Calculations on a surface Ti atom (bonded to 3 O, and to 2 O of the adsorbate; 0.8 Å above the adsorbate-free surface's top heavy atom) beside reacted O3 (split into O (on Ti) and O2 (on Ti)) on (111)-oriented TiN with O on every N site of the next growth layer and H attached to one of every three such O atoms (surface coverage 1.08 nm⁻²) with RPBE ΔSCF on r2SCAN+rVV10 geometries (remark: its lab check passed, but had no case like this; an idealized termination; other products may be lower) yield a Ti 2p3/2 CLS relative to the substrate component of 1.19 eV. Calculations on a surface Ti atom (bonded to 7 Si, and to N of the adsorbate; 0.1 Å below the adsorbate-free surface's top heavy atom) beside intact adsorbed N2 on pristine (001) facet of C54-type TiSi2 (surface coverage 0.64 nm⁻²) with RPBE ΔSCF on r2SCAN+rVV10 geometries (remark: its lab check passed, but had no case like this; the thin slab distorts; the surface is metastable, as it has a lower form; a bond of the surface opens) yield a Ti 2p3/2 CLS relative to the substrate component of 0.35 eV. Calculations on a surface Ti atom (bonded to 5 O, and to N of the adsorbate; 1.5 Å below the adsorbate-free surface's top heavy atom) beside the adsorbed product of the step O-H* + O-Ti(NMe2)3* → (O)2Ti(NMe2)2* + HNMe2 (earlier: Ti(NMe2)4 binds at O-H and loses NMe2 as HNMe2) on hydroxyl-covered anatase TiO2(001) with a terminal OH density of 4.7 × 10¹⁴ cm⁻² (surface coverage 0.78 nm⁻²) with PBEsol ΔSCF on r2SCAN+rVV10 geometries (remark: its lab check passed, but had no case like this; the real surface's full reconstruction is left out; the product may have lower forms; less sure, as electrons probably drifted into a level that the hole pulls down; less sure for a transition metal in a compound) yield a Ti 2p3/2 CLS relative to the substrate component of -0.36 eV. Calculations on a Ti atom (bonded to 4 Cl, and to 3 O of the surface) of intact adsorbed TiCl4 on hydroxylated α-Al2O3(0001) (15.3 bridging OH/nm²) (surface coverage 0.73 nm⁻²) with PBEsol ΔSCF on r2SCAN+rVV10 geometries (remark: not checked against measurements; less sure, as electrons probably drifted into a level that the hole pulls down; less sure for a transition metal in a compound) yield a Ti 2p3/2 binding energy shift relative to Ti bonded to 4 Cl in gas-phase TiCl4 of -2.93 eV.